Computed values

Crystal	Space group	System	Theory	Remark	Result
amorphous In-Ga-Zn oxide (In:Ga:Zn = 1:2:1)	-	Ga atom (neighbours O at 1.83, 1.84 and 1.89 Å; H at 1.63 Å; nearest metal In at 2.94 Å; 1.63 Å from the defect) at an O vacancy holding one H (charge 0; as H on metal; the missing O was bonded to 2 In and 1 Ga; nearest metals Ga at 2.0 Å, In at 2.1 Å, In at 2.2 Å, In at 3.2 Å and Zn at 3.3 Å)	HSE06 on r2SCAN geometries	a learned potential made the glass; it may ionize in a larger cell; this form is never the stable one in HSE06	local s spin magnetization inside the PAW sphere 0.021 electrons; np↑ − np↓ within the atomic PAW sphere 0.029 electrons; atomic d spin population ρd within the PAW radius 0.004 electrons
the reaction RuCl2(CO)3* → RuCl2(CO)2* + CO* on Ru/Si-terminated CsCl-type RuSi(110) precovered with 6.2 CH3 per nm²	-	0.97 nm² cell	harmonic transition-state theory on r2SCAN+rVV10//rev-vdW-DF2	the same calculation in rev-vdW-DF2 missed its lab check on clean surfaces' barriers; the surface itself rearranges; the layer rearranges into a higher form than its reference, and a lower one may exist; an adsorbed state may be short-lived; may be too fast, as any rise to the separated fragments isn't counted	log10 of the forward rate constant in s⁻¹ at 200 °C 9.7; log10 of the forward rate constant in s⁻¹ at 300 °C 10.2; log10 of the forward rate constant in s⁻¹ at 400 °C 10.6
4H-SiC	-	complex of N in an interstitial position and a substitutional S impurity at the C site, h configuration on the C sublattice, M(q = 0) = 1 μ_B, M(q = -1) = 0 μ_B, with the q = 0 state metastable	HISS	one charge is never the lowest (negative U); such values missed their lab check	vertical emission energy for radiative electron capture at charge state 0 1.18 eV; vertical photoionization energy for electron emission from charge state -1 2.62 eV; vertical transition energy for radiative hole capture, initial charge state -1 1.06 eV; vertical optical transition energy for hole ionization at q = 0 2.50 eV
W₂C	P3̄1m, no. 162	Ca diffusing by the vacancy mechanism, on the W sublattice, in a pair with one W vacancy	r2SCAN	not checked against measurements	solute–vacancy binding energy (positive = attractive) 0.61 eV
In-Ga-Zn oxide (amorphous, 1:3:6 metal atomic ratio)	-	Ga atom (bonded to 4 O at 1.83 to 1.89 Å) (the 2nd highest in coupling of 3 such), quenched, defect-free, sample ID 5	r2SCAN	such values missed their lab check; a learned potential made the glass	C_Q(⁷¹Ga) 11.7 MHz; EFG asymmetry parameter η 0.56
Ga-Zn-O in the amorphous phase (Ga:Zn at. ratio 1:2)	-	O atom (bonded to 4 Zn; 2.89 Å from the defect) at an O vacancy holding two H (charge +2; as one H on metal and a hydroxyl; the missing O was bonded to 1 Ga and 3 Zn; nearest metals Zn at 1.7 Å, Zn at 2.0 Å, Zn at 2.9 Å, Ga at 3.0 Å and Zn at 3.1 Å)	LAK on r2SCAN geometries	such values missed their lab check; a learned potential made the glass; includes a lasting rearrangement of the glass	¹⁷O quadrupolar coupling constant C_Q 2.03 MHz
beta-Ga₂O₃	-	complex of a substitutional Mg impurity at the Ga site and a substitutional Fe impurity at the Ga site, charge +1, spin 3/2, on the Ga site with 6 O at a mean 2.00 Å and the Ga site with 6 O at a mean 2.00 Å, about C1 symmetry, nucleus: O with 1 Fe at 1.83 Å and 2 Ga at 1.91 to 2.05 Å, 1.83 Å from the atom with the most spin	r2SCAN on HSE06 geometries	the ground state is unsure; in a test radical the isotropic part was over 25% off the all-electron value	isotropic part of the ¹⁷O hyperfine tensor -8.32 MHz; A_dip(¹⁷O) (A∥ = A_iso + 2A_dip) 5.68 MHz
wurtzite ZnO	P6₃mc, no. 186	complex of a substitutional Sn impurity at the Zn site and a substitutional Ag impurity at the Zn site, q = +1	r2SCAN	such values missed their lab check, which had only other elements	initial-state Zn 2p core-level binding energy shift relative to the pristine crystal for an atom 2.8 Å from the defect center 0.67 eV; initial-state Zn 2p core-level binding energy shift relative to the pristine crystal for an atom 2.9 Å from the defect center 0.67 eV; initial-state Zn 2p core-level binding energy shift relative to the pristine crystal for an atom 4.0 Å from the defect center 1.33 eV; ΔEB(Zn 2p) relative to the perfect crystal (initial state, mean of 2 atoms 4.2 Å from the defect centre) 0.08 eV; ΔEB(Zn 2p) relative to the perfect crystal (initial state, mean of 2 atoms 4.4 Å from the defect centre) 0.16 eV
isolated Pt adatom on Ni(100)	-	-	RPBE	-	nearest-neighbor Ni distance at the saddle point of the minimum-barrier hop 2.35 Å; perpendicular height at the transition state for the most favourable hop, referenced to the clean surface's highest atom 1.88 Å; net Bader charge at the saddle point of the lowest-energy hopping path -0.41 e; Hirshfeld spin moment (absolute value) of the diffusing adatom at the top of the lowest hopping barrier 0.44 Bohr magnetons
Co	Fm3̄m, no. 225	interstitial S (Sᵢ) diffusion, ferromagnetic, highest transition state on the 3D diffusion path, S with 4 Co neighbors	RPBE	-	shortest S-Co interatomic distance 1.96 Å; shortest distance from S to any Co site of the undistorted host lattice 1.35 Å; jump length of S 2.51 Å
OH-terminated α-cristobalite SiO₂(101) with 4.9 single Si-OH groups per nm²	-	band of the umbrella of CH3 bonded to N (mixed with the antisymmetric deformation of CH3 bonded to N; 6 modes per cell) at the reacting site after the step La-O-H* + Hf(NMe2)4 → La-O-Hf(NMe2)3* + HNMe2 (earlier: LaCp3 binds at O-H and loses Cp as CpH, then H2O replaces the grafted group's Cp with OH, releasing CpH (twice)), computational cell 1.6 nm² in area	PBEsol	not checked against measurements; another conformer than in r2SCAN+rVV10; other bonds also changed, which the equation doesn't show; the product may have lower forms; rough, from few k-points	absolute IR intensity A per cell (E ∥ surface, both directions summed) 22 km/mol
the transition state of the gas-phase oxidative addition Pt(CH3)2(cod) + N2H4 → Pt(CH3)2(NH2)2(cod)	-	singlet path; cod: 1,5-cyclooctadiene	ωB97X-D3(BJ)	spin-contaminated	N···N distance (breaking bond) 2.00 Å; N-N Mayer bond order (breaking bond) 0.57; shorter incipient Pt-N bond distance 2.09 Å; Mayer bond order between Pt and N in the shorter forming bond 0.55; longer incipient Pt-N bond distance 2.24 Å; Mayer bond index of the longer forming Pt-N bond 0.47
In-Ga-O in the amorphous phase (In:Ga at. ratio 2:1)	-	O atom (bonded to 3 In and 1 Ga; 3.44 Å from the defect) at interstitial H (charge -1; as H on metal; nearest metals In at 2.0 Å, In at 2.0 Å, Ga at 3.0 Å, Ga at 3.2 Å and In at 3.5 Å)	LAK on r2SCAN geometries	such values missed their lab check; a learned potential made the glass; usually not the lowest form at this charge; includes a lasting rearrangement of the glass	¹⁷O quadrupolar coupling constant C_Q -3.43 MHz
AlN (101̄0) slab with every top Al bonded to one NH₂ and every top N to one H, after swapping 2.2 NH₂/nm² for Br	-	reaction NH2(surface) + 1/2 Br2(g) → Br(surface) + 1/2 N2(g) + H2(g), periodic surface cell, 0.93 nm² in area	rev-vdW-DF2//r2SCAN+rVV10	not checked against measurements	average ΔE of reaction over the coverage range from zero to the present coverage -0.48 eV
rutile SnO₂	-	substitutional N impurity at the O site, net magnetization 2 μB (q = +1), 1 μB (q = 0)	HSE06	one charge is never the lowest (negative U); such barriers missed their lab check, and real ones can be far lower	classical hole-capture energy barrier from the crossing of the configuration-coordinate curves, initial charge 0 0.12 eV
an O vacancy with added H near the interface of amorphous HfO2 on amorphous SiO2	-	2.0 Å into the amorphous HfO2 from interface 1	HSE06	one site in one model; the defect moves or rebonds away from this site; a lower structure may be missing; not checked against measurements	H dissociation energy to interstitial H 3.8 Å into a-HfO₂, EF at mid-gap of a-HfO₂ -0.84 eV